First-principles data

[r²SCAN] Al5Co3Ru2 (P4/mmm): formation enthalpy = -0.60 eV per atom
[MACE-MPA-0 (machine-learned potential)] AlZnCu4 (C2/m): formation enthalpy = -0.14 eV per atom
[PBEsol] V5RuFe4 (P4/mmm): formation enthalpy = -0.18 eV per atom
[HSE06] OsGe (P213): formation enthalpy = -0.04 eV per atom